DFT results

Crystal	Symmetry	System	Functional	Remark	Result
TaMoS2Se2	P-6m2	Nb substituting for Ta, 1 in 4	r²SCAN+D3(BJ)	doubtful: the cells may differ in a second way, such as a distortion that only some of them made, so their differences needn't come from the stated change	substitution energy E$_{sub}$ -0.1 eV
Mg3Sb2P4	P-43m	-	PBEsol	-	volume 25 Å^3/atom
Bi$_{4}$Sb$_{2}$Te$_{9}$	-	Pb$_{\mathrm{Sb}}$ center in a sheet, 1 out of 4	PBEsol	-	work function 5.2 eV
Zn2SSe	R3m	Cl substituting for Se, 1 in 7	PBE	-	computed maximum gap around the Fermi energy 1.415 eV; computed energy of the lowest unoccupied state relative to the highest occupied state 0.000 eV
CaBe$_{2}$Ge$_{2}$	P4/nmm, No. 129	Hf$_{\mathrm{Ca}}$ center, 1 out of 8	r2SCAN	doubtful: it includes the strain energy of another functional's geometry	substitution energy E$_{sub}$ 1.7 eV
O3-type NaCrS$_{2}$	R$\bar{3}$m, No. 166	(11$\bar{2}$0) surface plane, 3.5 Å thin film	HSEsol	-	magnetic moment 0.8 μB/atom
CsRbAgSbCl$_{6}$	F$\bar{4}$3m, No. 216	-	PET-OMAD-S+D3(BJ) (machine-learned potential)	-	enthalpy of formation -1.4 eV/atom
InAl$_{2}$P$_{3}$	P3m1, No. 156	(11$\bar{2}$0) surface plane, 4.0 Å thin film	PBE+D3	-	ionization energy 6.1 eV
2H-WTe$_{2}$	-	2D sheet, 3-layer	rVV10	doubtful	hole effective mass (harmonic mean over directions) 0.416 mₑ
hexagonal MoP	-	-	PBE	doubtful: it includes the strain energy of another functional's geometry	enthalpy of formation -0.7 eV/atom
ScGaAlN$_{3}$	P3m1, No. 156	neutral V$_{\mathrm{Al}}$ center (site 2 of 2), 36-atom supercell	PBE0	doubtful: the moment doesn't fit the electron count, so bands are partly filled on this k-mesh	computed maximum gap around the Fermi energy 2.684 eV; computed energy of the lowest unoccupied state relative to the highest occupied state 0.000 eV; net spin magnetic moment per cell 2 μ_B; max. atomic spin moment m$_{s}$ 0.347 μ_B
IrPtRh$_{4}$Co$_{6}$	P1, No. 1	-	r²SCAN+rVV10	doubtful: it includes the strain energy of another functional's geometry	IrRh$_{2}$Co$_{3}$–PtRh$_{2}$Co$_{3}$ mixing energy (Cm endmembers as reference) 2.007 meV atom⁻¹